1. CaZn3O4 (space group Amm2, #38), -1% (010) biaxial strain: LDA strain energy Es 1.651 meV per atom, direction-averaged in-plane stress σip (positive for tension) -2.040 GPa
2. PtCoAl (space group P3m1, #156): r2SCAN+rVV10 magnetization M 0.5 μB/atom